orthorhombic AgAuK2Te4Zr (C222) was studied in SevenNet-l3i5 (machine-learned potential), where its E_form equals -0.79 eV per atom.